SiTe [Cmc21] / DFT (r2SCAN) / cell volume per atom: 30.0 Å^3/atom
C1 In2 Ti2(0001) [P-3m1] / DFT (r2SCAN) / γ_surf: 0.50 J/m2
Cu1 Ga1 Se4 Sn1 [I-4] / hybrid DFT (HSE06) / computed Eg (direct): 1.41 eV / computed band gap in the presence of spin-orbit coupling: 1.31 eV; vs experiment: Cu1 Ga1 Se4 Sn1 (tetragonal): band gap = 1.42 eV
silver gallium diselenide [P-4m2] / the study of doping limits (r²SCAN, against HSE06's band edges) / depth of the n-type pinning level below the bottom of the conduction band: 0.09 eV / E_pin(p-type) − E_VBM: -0.31 eV